Calculated properties

When Al(C2H5)F/RuAl(110) with mixed Al/Ru termination is calculated with rev-vdW-DF2, the Al-F bond length of the adsorbed species is 1.67 Å.